Simulation summary

[DD-r2SCANH] gallium aluminum phosphide Ga7AlP8 (Pm, monoclinic): calculated width of the largest electronic gap close to E_F = 2.322 eV, calculated occupied-unoccupied gap = 2.322 eV